{"compound": "InAl3P2As2", "space_group": "Amm2", "system": "+3.6% uniaxial strain along [100]", "method": "PBE0", "calculated Eg^dir [eV]": 2.780}
{"compound": "LiLaNI", "space_group": "R3m, No. 160", "system": "cell parameters taken from LiLaNBr", "method": "MGGAC", "calculated Eg^dir [eV]": 2.575}
{"compound": "Al4NP3", "space_group": "Amm2", "method": "HLE17", "calculated Eg^dir [eV]": 0.482}
{"compound": "Y2O2Te", "space_group": "I4/mmm, No. 139", "method": "BLYP", "calculated Eg^dir [eV]": 2.446}